Relaxed structures from a DFT study of interstitial O near the interface of amorphous HfO2 on amorphous InGaZnO4

They can include metastable forms and reference structures, such as a clean host or a free molecule. Learned potentials proposed many of the starting structures, and made any amorphous part.

A periodic cell (Ga20Hf40In20O161Zn20, charge -1, net moment 1 μB), relaxed in HSE06:
261
Lattice="11 0 0 0 11 0 0 0 26.3517" pbc="T T T"
O 7.828 1.018 0.066
O 2.561 1.128 0.067
O 6.073 8.392 0.102
In 1.679 9.194 0.244
O 4.4 5.709 0.409
O 5.112 0.071 0.464
O 3.458 8.286 0.635
Ga 0.885 4.353 0.71
In 9.478 2.155 0.834
O 10.39 5.598 0.915
Zn 5.129 2.001 0.997
O 0.169 7.959 1.14
O 7.655 9.768 1.518
O 7.182 5.418 1.649
Zn 6.982 7.497 1.579
In 4.834 9.574 1.821
In 9.713 9.575 1.836
O 0.803 10.294 1.838
Zn 7.249 0.588 2.038
O 1.869 5.418 1.958
In 1.873 1.1 2.06
O 0.849 2.951 2.071
In 3.65 6.616 2.133
Ga 8.985 5.504 2.231
O 6.597 2.427 2.34
O 8.769 7.427 2.33
O 3.694 2.197 2.357
Ga 0.651 6.766 2.481
O 9.244 0.904 2.648
O 9.227 3.676 2.651
Zn 6.114 4.216 2.784
O 5.347 7.754 2.765
Zn 2.909 3.834 2.923
O 3.233 10.446 2.891
O 1.998 7.835 3.098
O 5.877 10.849 3.408
O 4.51 4.95 3.474
Ga 1.655 9.609 3.567
O 10.473 5.944 3.662
Zn 4.273 0.932 3.768
Zn 8.096 2.467 3.787
In 0.081 3.875 3.823
O 10.269 9.31 3.907
O 1.202 0.604 4.121
O 7.658 5.965 4.534
In 9.095 7.604 4.505
In 10.168 0.379 4.588
O 1.978 4.066 4.629
In 5.778 7.131 4.705
Ga 6.838 10.351 4.862
O 3.679 6.86 4.992
O 7.249 8.613 4.998
O 6.793 3.216 5.089
O 10.227 2.632 5.214
O 8.173 0.632 5.256
O 2.031 9.422 5.442
O 3.728 1.674 5.463
In 3.624 4.862 5.566
Ga 7.253 4.788 5.886
In 1.999 0.602 6.11
Zn 5.425 2.148 6.097
Ga 2.997 8.038 6.169
O 5.974 0.07 6.345
O 5.635 5.596 6.312
O 9.899 7.5 6.457
O 10.942 10.744 6.499
O 4.73 8.484 6.775
Zn 0.365 8.792 6.752
Ga 10.633 3.045 6.956
Ga 7.732 0.968 7.089
O 0.056 4.76 7.449
O 8.316 4.891 7.401
O 1.798 7.435 7.406
Ga 4.864 10.155 7.497
O 0.987 1.91 7.623
O 3.28 4.514 7.583
Ga 9.745 6.091 7.581
O 6.465 2.223 7.738
Zn 5.555 6.963 7.72
O 3.117 10.706 7.721
O 9.185 2.165 7.774
Zn 1.729 5.613 8.098
O 8.441 10.594 8.095
In 10.381 0.382 8.438
O 7.178 7.288 8.7
O 0.577 9.539 8.845
In 7.795 3.457 8.929
O 5.734 10.414 9.066
Zn 2.031 2.262 9.167
Ga 4.197 4.541 9.261
O 4.504 6.441 9.261
O 10.229 6.669 9.327
In 7.543 9.196 9.278
Ga 2.355 9.993 9.271
Zn 5.503 1.397 9.466
O 3.931 2.691 9.56
O 6.099 4.485 9.996
O 3.619 8.908 10.022
O 2.392 5.402 10.116
Ga 10.882 8.324 10.063
O 2.149 0.47 10.291
O 7.176 1.967 10.305
O 10.087 0.908 10.399
Ga 3.149 7.138 10.544
O 9.004 3.964 10.606
In 6.315 6.6 10.55
O 9.262 9.016 10.602
Ga 9.609 5.69 10.782
O 1.35 2.761 10.946
O 1.377 7.902 11.063
O 6.469 8.771 11.089
Ga 4.908 9.846 11.106
O 5.027 0.675 11.311
In 8.331 0.685 11.384
Zn 0.642 0.619 11.559
In 3.377 1.851 11.577
Ga 1.696 4.413 11.635
O 8.162 6.435 11.611
Zn 6.776 3.362 11.704
O 10.99 5.218 11.895
O 4.535 6.736 11.867
O 3.477 3.921 12.158
In 9.867 3.251 12.471
In 8.579 8.455 12.542
O 0.28 9.955 12.561
O 4.238 9.426 12.79
O 7.942 2.182 12.9
Ga 4.451 5.232 12.889
Ga 1.045 8.331 12.951
O 8.06 10.509 13.01
O 6.173 4.536 13.139
O 10.779 1.573 13.185
O 2.633 1.029 13.32
O 10.381 7.494 13.344
O 2.005 6.71 13.436
Zn 5.532 8.287 13.511
O 1.153 3.925 13.584
Zn 7.746 5.802 13.71
O 7.23 7.642 13.832
O 9.388 4.62 13.977
Zn 10.304 10.733 13.967
Hf 0.223 5.74 14.121
Zn 3.269 10.335 14.149
Hf 1.43 2.134 14.47
Hf 7.426 0.975 14.631
O 4.256 5.531 14.712
O 1.844 8.868 14.73
O 5.657 2.264 15.071
Hf 2.985 7.159 15.261
O 4.715 8.223 15.33
Hf 5.662 4.242 15.401
O 8.977 10.9 15.378
O 0.674 0.328 15.51
O 7.342 5.193 15.649
O 8.437 2.363 15.72
O 6.098 10.834 15.718
O 2.876 2.636 15.839
O 1.641 5.686 15.803
O 0.091 2.799 15.924
O 10.198 6.024 15.896
O 3.351 10.754 16.049
Hf 9.188 4.279 16.18
Hf 4.528 1.272 16.529
Hf 10.006 1.166 16.579
Hf 1.315 9.746 16.721
Hf 5.852 9.041 16.789
O 7.53 8.06 16.94
O 2.402 7.869 17.126
O 10.808 8.27 17.125
O 5.384 4.266 17.327
Hf 0.595 6.419 17.434
Hf 1.769 3.361 17.483
O 10.884 4.35 17.636
O 10.495 10.611 17.806
O 8.31 4.626 17.936
O 5.105 7.406 17.902
O 5.848 1.456 18.036
Hf 6.754 6.114 18.168
Hf 9.056 8.758 18.157
O 9.335 1.971 18.3
O 3.471 2.283 18.252
O 2.272 10.271 18.343
O 2.104 5.164 18.529
O 5.12 9.911 18.526
O 1.028 1.991 18.645
O 7.972 10.404 18.569
Hf 3.55 8.509 19.022
Hf 5.223 3.196 19.15
O 8.125 7.191 19.212
Hf 9.831 3.765 19.284
O 10.588 6.17 19.293
Hf 9.695 0.403 19.658
Hf 2.552 0.84 19.694
O 5.841 5.279 19.684
O 1.669 7.789 19.683
Hf 6.33 0.242 19.77
O 9.996 9.014 19.97
O 6.84 2.47 20.167
O 4.554 1.254 20.358
Hf 1.393 5.798 20.361
O 8.622 4.751 20.503
O 0.55 0.167 20.591
O 4.265 7.587 20.644
O 3.001 9.92 20.618
O 0.404 4.079 20.679
O 9.705 2.209 20.75
O 4.173 3.814 20.769
O 8.137 0.163 20.941
Hf 9.271 6.639 20.909
Hf 0.815 9.133 21.062
O 2.264 2.013 21.37
O 6.025 9.911 21.444
Hf 4.679 5.703 21.587
Hf 7.551 3.509 21.738
O 0.165 7.02 21.735
Hf 0.379 2.305 21.881
O 7.974 7.814 21.866
O 2.55 5.922 21.967
O 6.536 5.177 22.25
Hf 4.127 2.319 22.306
Hf 4.228 9.216 22.256
Hf 7.978 9.766 22.417
O 2.094 8.663 22.617
O 10.127 9.567 22.587
O 4.04 0.22 22.834
O 8.975 5.588 22.832
O 6.167 2.407 22.869
O 5.148 7.334 23.039
O 4.176 4.294 23.18
O 8.701 2.865 23.263
O 0.425 0.942 23.411
O 0.406 3.475 23.503
Hf 7.269 6.687 23.524
Hf 1.507 6.936 23.464
O 8.538 0.058 24.059
O 7.292 8.716 24.107
O 3.224 2.134 24.2
Hf 9.704 4.383 24.346
O 4.151 9.234 24.426
Hf 10.523 10.399 24.415
O 6.091 0.285 24.577
Hf 7.293 1.932 24.566
O 0.097 5.949 24.627
O 2.984 6.377 24.672
Hf 4.021 0.228 24.869
O 5.915 5.819 24.861
O 0.54 8.449 24.851
Hf 1.212 2.045 25.021
Hf 3.994 4.364 25.143
O 1.932 10.657 25.102
O 8.495 6.278 25.229
Hf 4.636 7.421 25.267
O 8.248 3.526 25.635
O 5.526 3.061 25.745
Hf 7.285 10.002 25.756
O 2.225 3.805 25.914
Hf 10.131 7.224 25.861
O 9.333 9.231 25.921
O 10.736 0.823 25.961
O 10.752 3.329 25.954
Zn 6.85 4.769 26.208

A periodic cell (Ga20Hf40In20O161Zn20, charge -2), relaxed in HSE06:
261
Lattice="11 0 0 0 11 0 0 0 26.3517" pbc="T T T"
O 6.114 8.344 0.061
In 1.73 9.427 0.152
O 4.116 6.092 0.396
O 5.323 10.989 0.396
O 5.252 3.886 0.483
Ga 0.874 4.347 0.723
O 3.438 8.487 0.722
Zn 5.276 1.98 0.849
In 9.459 2.1 0.769
O 10.432 5.653 0.969
O 0.264 7.995 1.083
Zn 7.031 7.56 1.633
O 7.632 9.725 1.599
O 7.258 5.526 1.682
O 0.801 10.321 1.843
In 1.931 1.062 1.916
In 4.843 9.64 1.861
In 9.743 9.61 1.858
O 0.861 2.885 2.003
O 1.856 5.383 2.002
Zn 7.286 0.567 2.079
O 3.703 2.123 2.234
Zn 5.91 4.223 2.321
Ga 9.013 5.525 2.307
In 3.567 6.738 2.27
O 6.646 2.378 2.384
Ga 0.615 6.764 2.428
O 8.864 7.487 2.367
O 9.309 0.814 2.535
O 9.268 3.666 2.638
Zn 2.974 3.796 2.838
O 5.368 7.795 2.774
O 3.222 10.464 2.915
O 1.921 7.827 3.18
O 4.523 4.952 3.435
O 5.865 10.859 3.44
Ga 1.603 9.639 3.572
Zn 4.266 0.977 3.747
O 10.492 5.922 3.68
Zn 8.005 2.664 3.764
In 0.147 3.848 3.78
O 10.357 9.342 3.937
O 1.216 0.638 4.11
In 9.162 7.635 4.53
In 10.183 0.443 4.557
O 2.044 4.001 4.577
O 7.752 5.967 4.571
In 5.855 7.091 4.662
O 3.727 6.863 4.944
Ga 6.851 10.343 4.869
O 7.286 8.607 4.999
O 10.265 2.652 5.202
O 8.204 0.597 5.253
O 6.902 3.161 5.272
O 2.056 9.447 5.448
O 3.759 1.702 5.46
In 3.67 4.844 5.504
Ga 7.302 4.803 5.917
In 2.015 0.627 6.085
Zn 5.438 2.145 6.141
Ga 3.025 8.04 6.116
O 5.67 5.613 6.289
O 5.999 0.069 6.359
O 9.936 7.526 6.486
O 10.96 10.77 6.496
Zn 0.408 8.822 6.734
O 4.733 8.496 6.772
Ga 10.654 3.057 6.943
Ga 7.754 0.983 7.067
O 0.086 4.77 7.437
O 1.837 7.433 7.368
O 3.332 4.524 7.543
O 8.339 4.92 7.454
Ga 4.872 10.162 7.499
O 1.006 1.929 7.62
Ga 9.78 6.101 7.588
Zn 5.558 6.978 7.7
O 3.135 10.746 7.724
O 6.469 2.191 7.798
O 9.201 2.182 7.764
Zn 1.775 5.615 8.047
O 8.447 10.617 8.109
In 10.394 0.389 8.424
O 7.172 7.309 8.699
O 0.596 9.535 8.843
In 7.811 3.446 8.943
O 5.728 10.402 9.085
Zn 2.037 2.266 9.168
Ga 4.218 4.542 9.238
O 4.516 6.444 9.251
O 10.243 6.673 9.337
In 7.553 9.211 9.279
Ga 2.37 10.007 9.256
Zn 5.522 1.395 9.48
O 3.933 2.701 9.565
O 6.11 4.486 9.994
O 3.617 8.908 10.02
O 2.401 5.403 10.097
Ga 10.895 8.327 10.063
O 2.154 0.471 10.296
O 7.194 1.967 10.344
O 10.105 0.897 10.393
In 6.32 6.603 10.539
Ga 3.152 7.137 10.53
O 9.024 3.957 10.619
O 9.273 9.014 10.606
Ga 9.617 5.689 10.782
O 1.347 2.766 10.944
O 1.381 7.896 11.075
O 6.483 8.778 11.101
Ga 4.915 9.849 11.097
O 5.024 0.68 11.316
In 8.365 0.686 11.408
Zn 0.648 0.591 11.562
In 3.373 1.857 11.576
Ga 1.694 4.423 11.617
O 8.163 6.429 11.606
Zn 6.783 3.35 11.725
O -0.001 5.232 11.898
O 4.534 6.735 11.861
O 3.46 3.924 12.171
In 9.889 3.254 12.481
In 8.576 8.447 12.54
O 0.278 9.946 12.585
O 4.241 9.426 12.783
O 7.955 2.176 12.931
Ga 4.448 5.234 12.885
Ga 1.035 8.316 12.959
O 8.113 10.506 13.038
O 6.165 4.533 13.137
O 10.771 1.551 13.176
O 2.628 1.017 13.314
O 10.372 7.483 13.357
O 1.992 6.694 13.454
Zn 5.521 8.277 13.509
O 1.125 3.907 13.577
Zn 7.745 5.794 13.702
O 7.22 7.631 13.821
O 9.383 4.618 13.983
Zn 10.278 10.726 13.984
Hf 0.214 5.727 14.137
Zn 3.257 10.319 14.142
Hf 1.414 2.116 14.46
Hf 7.441 0.985 14.664
O 4.247 5.528 14.709
O 1.836 8.856 14.735
O 5.662 2.278 15.072
Hf 2.966 7.14 15.275
O 4.694 8.206 15.327
Hf 5.654 4.252 15.408
O 8.986 10.922 15.427
O 0.669 0.327 15.533
O 7.336 5.191 15.635
O 6.083 10.836 15.704
O 8.44 2.372 15.76
O 2.871 2.642 15.807
O 1.626 5.658 15.829
O 0.09 2.816 15.906
O 10.189 6.027 15.909
O 3.347 10.739 16.044
Hf 9.168 4.292 16.203
Hf 4.496 1.284 16.499
Hf 10.028 1.189 16.634
Hf 1.295 9.727 16.725
Hf 5.801 9.057 16.788
O 7.497 8.117 16.921
O 2.381 7.856 17.126
O 10.787 8.272 17.128
O 5.369 4.305 17.336
Hf 1.737 3.372 17.443
Hf 0.577 6.419 17.469
O 10.844 4.337 17.648
O 5.076 7.414 17.932
O 10.439 10.601 17.852
O 5.798 1.466 17.999
O 8.277 4.663 17.953
Hf 9.024 8.789 18.137
O 3.441 2.321 18.227
Hf 6.711 6.121 18.212
O 9.319 2.005 18.332
O 2.248 10.246 18.342
O 1.02 1.916 18.512
O 2.07 5.15 18.534
O 5.078 9.924 18.525
O 7.937 10.439 18.58
Hf 5.173 3.21 19.145
Hf 3.519 8.491 19.071
O 8.078 7.227 19.198
Hf 9.784 3.839 19.328
O 10.546 6.127 19.309
Hf 6.26 0.267 19.735
Hf 9.589 0.438 19.687
Hf 2.521 0.854 19.653
O 5.836 5.266 19.731
O 1.649 7.746 19.66
O 6.849 2.511 20.04
O 9.96 8.896 19.97
O 4.518 1.307 20.31
Hf 1.346 5.778 20.379
O 0.471 0.205 20.57
O 8.622 4.854 20.57
O 2.942 9.943 20.619
O 0.415 4.01 20.661
O 4.216 7.561 20.703
O 9.646 2.223 20.774
O 4.167 3.853 20.82
Hf 9.21 6.811 20.948
O 8.045 0.111 20.976
Hf 0.751 9.158 21.061
O 2.242 2.023 21.318
O 5.84 9.952 21.376
Hf 7.445 3.574 21.662
Hf 4.627 5.699 21.669
O 0.158 6.984 21.723
Hf 0.356 2.243 21.862
O 7.809 7.925 21.86
O 2.511 5.869 21.994
Hf 4.084 2.363 22.347
O 6.489 5.23 22.312
Hf 4.079 9.26 22.329
O 10.332 9.486 22.539
Hf 7.528 9.859 22.512
O 6.175 2.281 22.639
O 2.08 8.642 22.576
O 4.046 0.258 22.823
O 8.961 5.784 22.889
O 5.175 7.555 23.149
O 8.605 3.02 23.184
O 4.215 4.258 23.305
O 0.557 0.842 23.417
O 0.302 3.411 23.502
Hf 1.482 6.947 23.454
Hf 7.25 6.739 23.605
O 8.627 0.193 23.833
O 3.003 2.048 24.114
O 7.666 8.635 24.226
O 6.279 10.808 24.213
Hf 9.609 4.422 24.347
Hf 10.401 10.4 24.289
Hf 7.272 1.808 24.407
O 3.838 9.348 24.532
O 0.079 6.009 24.634
O 2.983 6.382 24.59
Hf 4.199 0.395 24.841
O 5.851 5.896 24.927
O 0.619 8.598 24.881
Hf 1.169 2.095 24.974
O 5.388 2.071 25.117
Hf 4.027 4.538 25.328
O 8.518 6.169 25.34
Hf 4.527 7.562 25.353
O 8.136 3.425 25.566
Hf 7.307 9.919 25.83
O 10.81 0.795 25.887
Hf 10.156 7.276 25.89
O 10.678 3.388 25.954
O 2.237 3.754 25.956
O 9.369 9.286 25.994
O 2.441 0.479 26.13
Zn 6.963 4.867 26.205
O 7.856 0.922 26.304

A periodic cell (Ga20Hf40In20O161Zn20, charge -1, net moment 1 μB), relaxed in HSE06:
261
Lattice="11 0 0 0 11 0 0 0 26.3517" pbc="T T T"
O 7.879 1.016 0.014
O 6.066 8.386 0.103
In 1.733 9.391 0.177
O 5.287 0.056 0.465
O 4.155 5.957 0.483
O 5.185 4.127 0.597
Ga 0.851 4.332 0.717
O 3.414 8.347 0.688
Zn 5.221 2.067 0.93
In 9.542 2.08 0.878
O 10.412 5.645 0.954
O 0.244 7.996 1.075
O 7.663 9.745 1.552
O 7.275 5.578 1.714
Zn 7.049 7.625 1.663
In 4.813 9.599 1.815
O 0.762 10.316 1.829
In 1.906 1.046 1.914
In 9.731 9.584 1.874
Zn 7.236 0.586 2.022
O 0.761 2.835 1.97
O 1.844 5.359 1.996
O 3.661 2.127 2.232
Ga 9.021 5.535 2.336
O 6.608 2.415 2.38
In 3.57 6.707 2.389
Ga 0.607 6.751 2.409
O 8.882 7.518 2.396
Zn 6.005 4.274 2.456
O 9.267 0.821 2.607
O 9.242 3.665 2.658
O 5.367 7.799 2.801
Zn 2.986 3.797 2.856
O 3.191 10.43 2.866
O 1.897 7.82 3.169
O 5.857 10.854 3.407
O 4.516 4.932 3.465
Ga 1.563 9.631 3.582
Zn 4.238 0.931 3.73
O 10.491 5.912 3.672
Zn 8.02 2.573 3.789
In 0.141 3.838 3.784
O 10.394 9.344 3.95
O 1.221 0.633 4.102
In 10.19 0.441 4.586
O 2.039 4.011 4.57
O 7.745 6.007 4.582
In 9.18 7.646 4.554
In 5.864 7.173 4.727
Ga 6.856 10.387 4.842
O 3.715 6.867 4.907
O 7.323 8.662 4.991
O 8.193 0.657 5.242
O 10.275 2.644 5.211
O 6.855 3.199 5.219
O 3.754 1.682 5.436
O 2.061 9.445 5.442
In 3.672 4.85 5.519
Ga 7.289 4.816 5.903
In 2.02 0.623 6.089
Zn 5.433 2.148 6.118
Ga 3.025 8.037 6.102
O 5.998 0.079 6.34
O 5.662 5.641 6.287
O 9.948 7.524 6.5
O 10.967 10.765 6.501
O 4.761 8.483 6.72
Zn 0.421 8.816 6.76
Ga 10.658 3.055 6.954
Ga 7.75 0.986 7.077
O 0.087 4.77 7.442
O 8.335 4.914 7.437
O 1.858 7.426 7.365
O 3.334 4.519 7.545
Ga 4.883 10.15 7.474
O 1.012 1.924 7.621
Ga 9.775 6.095 7.596
Zn 5.553 6.975 7.721
O 3.142 10.716 7.711
O 6.467 2.203 7.776
O 9.203 2.18 7.768
Zn 1.775 5.61 8.059
O 8.453 10.611 8.094
In 10.396 0.387 8.43
O 7.177 7.301 8.7
O 0.603 9.528 8.84
In 7.806 3.451 8.936
O 5.737 10.393 9.058
Zn 2.041 2.257 9.173
Ga 4.218 4.535 9.247
O 4.513 6.438 9.256
O 10.245 6.668 9.341
In 7.557 9.205 9.272
Ga 2.38 9.998 9.255
Zn 5.52 1.383 9.465
O 3.938 2.692 9.561
O 6.11 4.485 9.997
O 3.625 8.9 10.022
O 2.404 5.391 10.099
Ga 10.898 8.324 10.066
O 2.162 0.464 10.289
O 7.189 1.964 10.323
O 10.105 0.897 10.395
In 6.324 6.601 10.546
Ga 3.153 7.129 10.537
O 9.018 3.956 10.616
O 9.275 9.016 10.601
Ga 9.62 5.684 10.787
O 1.355 2.751 10.951
O 1.386 7.887 11.073
O 6.486 8.773 11.095
Ga 4.916 9.835 11.105
O 5.033 0.665 11.304
In 8.352 0.68 11.388
Zn 0.655 0.6 11.557
In 3.386 1.846 11.575
Ga 1.701 4.409 11.623
O 8.168 6.427 11.61
Zn 6.783 3.353 11.713
O 0.002 5.216 11.9
O 4.537 6.73 11.863
O 3.473 3.916 12.166
In 9.879 3.244 12.476
In 8.577 8.444 12.534
O 0.293 9.945 12.572
O 4.246 9.42 12.794
O 7.95 2.171 12.913
Ga 4.453 5.228 12.886
Ga 1.044 8.314 12.956
O 8.1 10.503 13.019
O 6.172 4.529 13.142
O 10.777 1.554 13.182
O 2.642 1.017 13.319
O 10.38 7.48 13.35
O 2.002 6.695 13.453
Zn 5.532 8.278 13.52
O 1.145 3.909 13.585
Zn 7.75 5.794 13.707
O 7.23 7.631 13.828
O 9.387 4.611 13.982
Zn 10.282 10.719 13.961
Hf 0.222 5.724 14.128
Zn 3.263 10.318 14.15
Hf 1.426 2.116 14.459
Hf 7.433 0.973 14.64
O 4.255 5.525 14.711
O 1.842 8.852 14.741
O 5.662 2.265 15.07
Hf 2.978 7.139 15.275
O 4.704 8.21 15.337
Hf 5.661 4.241 15.399
O 8.978 10.899 15.396
O 0.673 0.316 15.519
O 7.341 5.186 15.648
O 8.442 2.36 15.727
O 6.088 10.83 15.712
O 2.874 2.629 15.825
O 1.638 5.659 15.824
O 0.098 2.799 15.917
O 10.196 6.014 15.905
O 3.349 10.737 16.056
Hf 9.177 4.276 16.192
Hf 4.512 1.271 16.51
Hf 10.017 1.168 16.588
Hf 1.301 9.724 16.72
Hf 5.822 9.049 16.794
O 7.502 8.071 16.927
O 2.387 7.848 17.137
O 10.795 8.257 17.129
O 5.378 4.288 17.332
Hf 0.586 6.406 17.45
Hf 1.748 3.353 17.46
O 10.864 4.334 17.644
O 10.459 10.594 17.821
O 8.294 4.635 17.95
O 5.085 7.408 17.924
O 5.817 1.459 18.02
Hf 9.029 8.759 18.134
O 3.451 2.294 18.238
Hf 6.724 6.107 18.181
O 9.325 1.987 18.297
O 2.247 10.242 18.35
O 2.082 5.146 18.544
O 5.09 9.915 18.536
O 1.02 1.94 18.583
O 7.945 10.406 18.565
Hf 3.533 8.494 19.048
Hf 5.188 3.208 19.145
O 8.104 7.191 19.194
Hf 9.806 3.798 19.306
O 10.573 6.122 19.317
Hf 9.638 0.421 19.641
Hf 2.537 0.838 19.659
O 5.839 5.27 19.714
O 1.65 7.767 19.693
Hf 6.288 0.257 19.754
O 9.966 8.91 19.966
O 6.837 2.501 20.097
O 4.531 1.291 20.337
Hf 1.365 5.767 20.377
O 8.624 4.796 20.547
O 0.487 0.16 20.59
O 2.979 9.934 20.626
O 9.683 2.202 20.737
O 0.411 4.026 20.697
O 4.234 7.567 20.671
O 4.136 3.853 20.783
O 8.088 0.157 20.926
Hf 9.236 6.717 20.92
Hf 0.761 9.119 21.052
O 2.234 2.004 21.323
O 5.956 9.926 21.435
Hf 4.64 5.716 21.624
Hf 7.476 3.545 21.699
O 0.155 7.006 21.745
O 7.853 7.829 21.848
Hf 0.353 2.232 21.862
O 2.522 5.896 22.002
Hf 4.072 2.361 22.307
O 6.484 5.208 22.3
Hf 4.147 9.279 22.305
Hf 7.829 9.779 22.411
O 10.074 9.511 22.544
O 2.068 8.668 22.599
O 6.144 2.344 22.731
O 4.061 0.273 22.84
O 8.935 5.686 22.869
O 5.082 7.45 23.108
O 8.652 2.91 23.193
O 4.187 4.265 23.253
O 0.536 0.817 23.42
O 0.312 3.391 23.511
Hf 1.512 6.944 23.462
Hf 7.224 6.718 23.569
O 8.55 0.117 23.957
O 3.007 2.085 24.119
O 7.366 8.689 24.145
Hf 9.601 4.397 24.328
Hf 10.385 10.396 24.337
O 6.192 0.058 24.42
Hf 7.223 1.886 24.485
O 3.941 9.357 24.524
O 0.071 6.003 24.602
O 2.966 6.35 24.69
Hf 4.198 0.442 24.867
O 5.822 5.89 24.927
O 0.616 8.611 24.868
Hf 1.148 2.08 24.971
Hf 4.012 4.411 25.244
O 5.28 2.332 25.282
O 8.488 6.279 25.291
Hf 4.552 7.543 25.301
O 8.053 3.566 25.496
Hf 7.279 9.976 25.795
O 10.8 0.774 25.903
O 10.641 3.364 25.948
Hf 10.162 7.272 25.865
O 9.317 9.234 25.904
O 2.216 3.723 25.96
O 2.425 0.445 26.129
Zn 6.979 4.988 26.236
